First-principles data

Q: What does PBE give for TiNb3Ru4 [Cmmm] (+2% uniaxial strain along [100])?
A: The maximum distance from Nb to its first-shell neighbors is 3.424 Å and the average lateral strain is -0.680 %.

Q: What does SevenNet-l3i5+D3(BJ) (machine-learned potential) give for Cd2AsBr [R3m, #160] (remark: doubtful: the cell is unstable against strain in DFT)?
A: The Voigt–Reuss–Hill shear modulus is 6.61 GPa, the polycrystalline Young's modulus (Hill) is 18.48 GPa, the C11 is 56.59 GPa, the C12 is 36.71 GPa, the C13 is 17.02 GPa and the C33 is 36.01 GPa.

Task: estimate the HSE06 result for ReTe2 [P-3m1, #164].
Answer: theoretical band gap 0.00 eV

Task: estimate the SevenNet-0 (machine-learned potential) result for CoPtNi3Al3 [Pm, #6].
Answer: formation enthalpy -0.63 eV/atom

Task: estimate the r2SCAN result for Na2MoO3 [C2/m, #12].
Answer: mean bond length between the Mo site and its 6 nearest neighbours 2.077 Å

Q: What does PET-OMat-S (machine-learned potential) give for SrAl2Te4 [I422, #97]?
A: The lowest zone-centre optic mode frequency (negative when imaginary) is 35.46 cm⁻¹.

Q: What does r2SCAN give for a sheet of CoClBr (remark: doubtful)?
A: The E_vac − E_VBM is 6.40 eV.

Q: What does GLLB-SC give for B12GeC2 [Cm, #8] (ε_[001] = -2.4%, uniaxial)?
A: The harmonic average of the effective mass of holes over crystal directions is 0.673 m_e.

Task: estimate the MACE-MPA-0 (machine-learned potential) result for In5GaNAs5 [Cm, #8].
Answer: lowest zone-centre optic mode frequency (negative when imaginary) 45.25 cm⁻¹

Q: What does PBE give for KLiTaNbO6 [R3] (remark: doubtful: it includes the strain energy of another functional's geometry)?
A: The formation enthalpy is -2.61 eV/atom.

Task: estimate the PBE result for Sr2HfNbO6 [I4/m, #87] (-0.75% isotropic strain within the (100) plane).
Answer: DOS within ~0.2 eV of EF 0.245 states/eV per atom

Q: What does PBE give for MgTm4Co [F-43m, #216]?
A: The formation enthalpy is -0.16 eV/atom.

Q: What does LDA give for ordered W0.25Mo0.75S2 [Imm2, #44] (+2.4% isotropic strain within the (010) plane)?
A: The me* is 0.61 m_e.

Q: What does r2SCAN give for NaAg2 [Fd-3m]?
A: The DOS within ~0.2 eV of EF is 0.274 states/eV per atom.

Q: What does r2SCAN give for a sheet of Ca2CuO2Br2 (+2.4% biaxial strain in its plane)?
A: The vacuum work function is 5.70 eV.

Q: What does PBEsol give for Ag2SnCSiO7 [P21/m, #11]?
A: The mean bond length between the Ag site and its 6 nearest neighbours is 2.536 Å.

Q: What does r2SCAN give for ZrTaSi2 [P4/mmm, #123]?
A: The Debye temperature derived from elastic moduli is 369.2 K.

Task: estimate the CHGNet 0.3.0 (machine-learned potential) result for ordered Si0.5Ge0.5 [Cm, #8].
Answer: volume 22.1 Å3/atom

Task: estimate the PET-OMAD-S (machine-learned potential) result for ordered Mg0.5Zn0.5Te [P3m1, #156].
Answer: lowest zone-centre optic mode frequency (negative when imaginary) 36.70 cm⁻¹

Q: What does RPBE+D3 give for GaBNP [P-6m2, #187] (+2.4% isotropic strain within the (0001) plane)?
A: The volume is 16.3 Å3/atom.

Q: What does MACE-MPA-0 (machine-learned potential) give for ordered Sn0.5Si0.5O2 [C2221, #20] (-1% isotropic strain within the (001) plane)?
A: The E_strained − E_unstrained is 0.393 meV per atom and the direction-averaged in-plane stress σip (positive for tension) is -0.346 GPa.

Q: What does PBE give for AlTaO4 [Cmc21] (+0.75% biaxial strain in the (001) plane)?
A: The theoretical band gap is 3.04 eV.

Q: What does HSE06@PBE give for GeSi2N4 [Imma, #74] ([010]–[001] shear strain: +2.25%)?
A: The theoretical direct gap Eg,dir is 3.111 eV.

Task: estimate the rVV10 result for BN [P63/mmc, #194].
Answer: unit cell dimension a 2.516 Å, calculated density 2.248 g/cm^3 and mean nearest-neighbour (NN) spacing 1.452 Å
Experiment gives it a = 2.5, c = 6.66 Å (hexagonal, 298 K) and a density of 2.28 g/cm³ (hexagonal).